Calculated properties

Task: estimate the PBE+D3(BJ) result for MgZnO2 in #123 (remark: doubtful: it includes the strain energy of another functional's geometry).
Answer: energy of mixing from MgO and ZnO in the Fm-3m structure -4.479 meV/atom